According to r²SCAN, La2PtPdP2 (P-6m2) has a density of states within about 0.2 eV of the Fermi level of 0.287 states/eV per atom, a Drude plasma energy (mean over directions) of 2.277 eV, a Drude plasma energy (in the basal plane) of 2.630 eV, a Drude plasma energy (along c) of 1.316 eV, a resistivity times mean free path, ρλ (mean over directions) of 43.26 10⁻¹⁶ Ω m² and a resistivity times mean free path, ρλ (in the basal plane) of 34.12 10⁻¹⁶ Ω m².

At the HSE06 level, ZrCu<sub>5</sub> (#191) shows a calculated band gap of 0.00 eV.